Task: estimate the r2SCAN result for a Ga_C center (site 1 of 2) in Y2C3N6 (C2/m, monoclinic) (1/9 substitution).
Answer: substitutional energy 3.58 eV

Task: estimate the r2SCAN result for Sr2PbB3P3O15 (C2) (remark: doubtful).
Answer: directional harmonic mean hole mass ⟨1/mh*⟩⁻¹ 1.673 m_0

Q: What does HSE06 give for a slab cut parallel to the (001) plane of CoPt (about 7 Å thick, with palladium in place of the outermost platinum)?
A: The net magnetic moment μ is 1.06 μB/atom.

Q: What does HSE06 give for a slab cut parallel to the (0001) plane of ScZr3In3 (thickness t ≈ 12 Å (ordered-cell indices))?
A: The work function is 3.90 eV.

Q: What does HSEsol give for PrCu2Ge2 (I4/mmm)?
A: The net magnetic moment μ is 0.41 μB/atom.

Q: What does MS-PBEl give for W2V2S7Se (P3m1, trigonal)?
A: The density of states within about 0.4 eV of the Fermi energy is 0.147 states/eV per atom, the spin polarization around the Fermi energy is -38.14 % and the highest spin moment of any atom is 1.036 μ_B.

Q: What does HSE06 give for a Bi_Te center in Pt2Se3Te (P2/m, monoclinic) (1/4 substitution) (remark: doubtful: it includes the strain energy of another functional's geometry)?
A: The substitutional energy is 0.26 eV.

Q: What does PBEsol give for Ga3Bi (P63/mmc) (remark: doubtful)?
A: The density of states within about 0.2 eV of the Fermi energy is 0.388 states/eV per atom.